Calculated properties

crystal  system  method  remark  result
Hf–O bond cleavage in the hafnium silicate cluster model HfF3–OSi(OH)3 by HF with H3O⁺ in aqueous solution  3 additional explicit water molecules, 1 M preassociated etchant, incoming ligand binds to the metal first  ωB97M-V/C-PCM//B3LYP-D4  this method missed its lab check; includes the metal's uptake of water; the metal may hold too few waters; forms with a further bridge, which can be much lower, were left out  free energy of the pre-reaction complex with respect to the isolated reactants at 25 °C -98.4 kJ/mol; Gibbs free energy of the first transition state (Hf-F bond formation and H transfer) relative to the separated reactants at 25 °C -75.4 kJ/mol; Gibbs free energy of the intermediate (bond intact, new non-water ligand on the metal) relative to the separated reactants at 25 °C -100.1 kJ/mol; Gibbs free energy change ΔG on going from the separated reactants to the second TS (Hf–O scission) at 25 °C -99.5 kJ/mol; Gibbs free energy of the product complex relative to the separated reactants at 25 °C -115.8 kJ/mol
the aqueous cleavage of the Si-N bond of Si(CH3)(NH2)2-NHSiH3 (a cluster model of SiCN) by HF2⁻ with NH4⁺  3 further explicit waters, etchant at 1 mol/L, its parts already together, associative path  PBE0-D3(BJ)/SMD//B3LYP-D4  this method missed its lab check  free energy of the pre-reaction complex with respect to the isolated reactants at 25 °C -1.1 kJ/mol; G(TS1) − G(separated reactants) for Si–F formation at 25 °C 27.3 kJ/mol; free-energy difference at 25 °C (first intermediate, an adduct, minus separated reactants) -29.3 kJ/mol; TS2 free energy referenced to the free reactants (H-transfer step, T = 25 °C) -19.6 kJ/mol; relative free energy at 25 °C of the adduct formed as the second intermediate, with the sum of the isolated reactants set to zero -23.6 kJ/mol; TS3 free energy referenced to the free reactants (Si-F bond making, 25 °C) 6.7 kJ/mol
the aqueous cleavage of the Si-O bond of Si(CH3)2(OH)-OH (a cluster model of a low-k organosilicate) by OH⁻  3 further explicit waters, etchant at 1 mol/L, associative path  LC-ωPBE-D3(BJ)/SMD//B3LYP-D4  this method missed its lab check  free energy of the pre-reaction complex with respect to the isolated reactants at 25 °C 6.9 kJ/mol; G(TS1) − G(separated reactants) for Si–O formation at 25 °C 70.2 kJ/mol; G(adduct intermediate) − G(separated reactants) at 25 °C 64.8 kJ/mol; Gibbs free energy change ΔG on going from the separated reactants to the second TS (Si–O scission) at 25 °C 70.4 kJ/mol; Gibbs free energy of the product complex relative to the separated reactants at 25 °C 2.8 kJ/mol
the aqueous cleavage of the Hf-N bond of Hf(OH)3-NHHf(OH)3 (a cluster model of the oxidised surface of a nitride of Hf) by HF with H3O⁺  3 further explicit waters, etchant at 1 mol/L, its parts already together, a path on which the metal first binds the new group  ωB97M-V/SMD//B3LYP-D4  this method missed its lab check; includes the metal's uptake of water; the metal may hold too few waters; forms with a further bridge, which can be much lower, were left out  free energy of the pre-reaction complex with respect to the isolated reactants at 25 °C -230.7 kJ/mol; G(TS1) − G(separated reactants) for Hf–F formation at 25 °C -198.5 kJ/mol; ΔG(TS2, Hf–N cleavage + H transfer) vs. separated reactants at 25 °C -213.4 kJ/mol; Gibbs free energy of the product complex relative to the separated reactants at 25 °C -343.3 kJ/mol
aqueous-phase scission of the aluminum–nitrogen bond in AlCl2(H2O)-NHAl(OH)2(H2O) (a molecular model for AlN) by the F⁻ ion  3 added explicit waters, c(etchant) = 1 mol/L, via initial addition of the new group to the metal  ωB97M-V/C-PCM//B3LYP-D4  this method missed its lab check; includes the metal's uptake of water; the metal may hold too few waters; forms with a further bridge, which can be much lower, were left out  free energy of the pre-reaction complex with respect to the isolated reactants at 25 °C -53.3 kJ/mol; relative Gibbs free energy of TS1 (Al-F bond forming and 2 H transfers, 25 °C, separated reactants set to zero) -3.9 kJ/mol; Gibbs free energy of the intermediate (bond intact, new non-water ligand on the metal) relative to the separated reactants at 25 °C -74.3 kJ/mol; Gibbs free energy change ΔG on going from the separated reactants to the second TS (Al–N scission) at 25 °C -22.0 kJ/mol; Gibbs free energy of the product complex relative to the separated reactants at 25 °C -83.0 kJ/mol
the aqueous cleavage of the Si-O bond of Si(OSiH3)2(O⁻)-OSiH3 (a cluster model of SiO2 in an alkali) by HF with H3O⁺  3 further explicit waters, etchant at 1 mol/L, its parts already together, associative path  LC-ωPBE-D3(BJ)/SMD//B3LYP-D4  this method missed its lab check  free energy of the pre-reaction complex with respect to the isolated reactants at 25 °C -73.5 kJ/mol; Gibbs free energy of the first transition state (Si-F bond formation and H transfer) relative to the separated reactants at 25 °C -28.6 kJ/mol; free-energy difference at 25 °C (first intermediate, an adduct, minus separated reactants) -46.7 kJ/mol; relative free energy at 25 °C of the adduct formed as the second intermediate, with the sum of the isolated reactants set to zero -43.5 kJ/mol; Gibbs free energy of the product complex relative to the separated reactants at 25 °C -70.6 kJ/mol
splitting of the SiH-Si bond by NH2O⁻ at a (111)-type corner atom of a water-solvated ten-atom silicon cage with dangling bonds saturated by hydrogen  3 added explicit waters, c(etchant) = 1 mol/L, along the associative path  LC-ωPBE-D3(BJ)/SMD//B3LYP-D4  this method missed its lab check  free energy of the pre-reaction complex with respect to the isolated reactants at 25 °C 22.7 kJ/mol; G(TS1) − G(separated reactants) for Si–O formation at 25 °C 37.0 kJ/mol; free-energy difference at 25 °C (first intermediate, an adduct, minus separated reactants) 20.9 kJ/mol; ΔG of the second intermediate vs. separated reactants (bond broken, new group bound to the center, 25 °C) 68.5 kJ/mol; ΔG(TS3, H transfer) vs. separated reactants at 25 °C 89.1 kJ/mol; Gibbs free energy of the product complex relative to the separated reactants at 25 °C -11.2 kJ/mol
H3O⁺-mediated Si–N hydrolysis in the SiN_x cluster model Si(OH)3-NHSiH3 in aqueous acid  etchant at 1 mol/L, no additional explicit waters, associative path  r2SCAN-D4/SMD//B3LYP-D4  this method missed its lab check; with so few waters the separated reactants lie too high, so the etchant seems too reactive  free energy of the pre-reaction complex with respect to the isolated reactants at 25 °C -33.9 kJ/mol; G(adduct intermediate) − G(separated reactants) at 25 °C -27.6 kJ/mol; Gibbs free energy change ΔG on going from the separated reactants to the second TS (Si–N scission) at 25 °C 20.0 kJ/mol; Gibbs free energy of the product complex relative to the separated reactants at 25 °C -93.3 kJ/mol
the aqueous cleavage of the Si-O bond of Si(OH)3-OCH3 (a cluster model of deposited SiO2) by H3PO4  3 further explicit waters, etchant at 1 mol/L, associative path  PBE0-D3(BJ)/SMD//B3LYP-D4  this method missed its lab check  free energy of the pre-reaction complex with respect to the isolated reactants at 25 °C 1.4 kJ/mol; free-energy difference at 25 °C (first intermediate, an adduct, minus separated reactants) 44.9 kJ/mol; TS2 free energy referenced to the free reactants (H-transfer step, T = 25 °C) 62.5 kJ/mol; relative free energy at 25 °C of the adduct formed as the second intermediate, with the sum of the isolated reactants set to zero 45.4 kJ/mol; Gibbs free energy of the product complex relative to the separated reactants at 25 °C 2.4 kJ/mol
H2O2-induced Si–C bond oxidation in aqueous medium for a cluster mimicking low-k SiOC:H (Si(OH)2F-CH3)  extra explicit H2O: 3, etchant: 1 mol/L, reaction type: multistep oxidation  r2SCAN-D4/SMD//B3LYP-D4  this method missed its lab check  free energy of the pre-reaction complex with respect to the isolated reactants at 25 °C 12.2 kJ/mol; G(adduct intermediate) − G(separated reactants) at 25 °C 63.9 kJ/mol; Gibbs energy of the second transition state relative to the separated reactants (C-O forms, Si-C breaks and O-O breaks, 25 °C) 105.0 kJ/mol; Gibbs free energy of the product complex relative to the separated reactants at 25 °C -319.0 kJ/mol
aqueous-phase hydrolysis of the Ge-Si linkage by water in the Ge(SiH3)(OH)2-SiH3 cluster representing SiGe  1 additional explicit water molecule(s), neat water, direct mechanism without adduct  LC-ωPBE-D3(BJ)/SMD//B3LYP-D4  this method missed its lab check  free energy of the pre-reaction complex with respect to the isolated reactants at 25 °C 17.0 kJ/mol; Gibbs free energy of the transition state (Ge–O formation, Ge–Si cleavage and H transfer) relative to the separated reactants at 25 °C 178.0 kJ/mol; Gibbs free energy of the product complex relative to the separated reactants at 25 °C -4.7 kJ/mol
the aqueous cleavage of the Si-O bond of Si(OH)3-OTi(OH)3 (a cluster model of a silicate of Ti) by HF with H3O⁺  3 further explicit waters, etchant at 1 mol/L, its parts already together, associative path  r2SCAN-D4/SMD//B3LYP-D4  this method missed its lab check; includes the metal's uptake of water; the metal may hold too few waters; forms with a further bridge, which can be much lower, were left out  free energy of the pre-reaction complex with respect to the isolated reactants at 25 °C -25.0 kJ/mol; Gibbs free energy of the first transition state (Si-F bond formation and H transfer) relative to the separated reactants at 25 °C 8.5 kJ/mol; G(adduct intermediate) − G(separated reactants) at 25 °C -25.0 kJ/mol; Gibbs free energy change ΔG on going from the separated reactants to the second TS (Si–O scission) at 25 °C 3.0 kJ/mol; Gibbs free energy of the product complex relative to the separated reactants at 25 °C -13.8 kJ/mol